{"formula": "free pair of neutral carbon and tellurium atoms", "case": "b = 0 trajectory on the lowest electronic state found, as a function of relative translational energy", "xc": "scalar-relativistic ωB97M-V", "remark": "not checked against measurements", "distance of closest approach (at 1000 eV) [Å]": 0.4338, "distance of closest approach (at 3000 eV) [Å]": 0.2746}
{"formula": "the reaction SiI* → I* + Si* on Si/Ti-terminated C54-TiSi2(131) (axes a < b < c)", "xc": "harmonic transition-state theory on RPBE//rev-vdW-DF2", "log10 of the backward rate constant in s⁻¹ (300 °C, per site at unit coverages)": -0.4}
{"formula": "H-covered silicon (001) surface with 2×1 periodicity, apart from the reaction site, containing one subsurface Ge atom just under the reaction site", "case": "reaction SiH2Cl2(g) → SiH2Cl* + Cl* (dissociative adsorption) at the two atoms of one dimer (bare Si and bare Si), 2.36 nm² surface cell", "xc": "transition-state theory on HSE06-D3(BJ)//r²SCAN+rVV10", "remark": "r2SCAN+rVV10 missed its lab check on barriers", "log10 of the rate of crossing the barrier in s⁻¹ (from the gas at 1 Torr, per free site, 400 °C)": 4.3, "log10 of the rate of crossing the barrier in s⁻¹ (from the gas at 1 Torr, per free site, 600 °C)": 3.7, "log10 of the rate of crossing the barrier in s⁻¹ (from the gas at 1 Torr, per free site, 800 °C)": 3.3, "log10 of the rate of crossing the barrier in s⁻¹ (from the gas at 1 Torr, per free site, 1000 °C)": 3.1}
{"formula": "Mo3Cu2Se4", "sg": "P-1, triclinic", "case": "r2SCAN-relaxed structure, a < b < c", "xc": "HSE06 + Boltzmann transport with a constant mean free path", "remark": "not checked against measurements", "transverse orbital magnetoresistance Δρ/ρ (averaged over three axes, with field times mean free path at 100 T nm) [%]": 3.1, "transverse orbital magnetoresistance Δρ/ρ (averaged over three axes, with field times mean free path at 1000 T nm) [%]": 89, "longitudinal orbital magnetoresistance Δρ/ρ (averaged over three axes, with field times mean free path at 100 T nm) [%]": 1.8, "longitudinal orbital magnetoresistance Δρ/ρ (averaged over three axes, with field times mean free path at 1000 T nm) [%]": 32}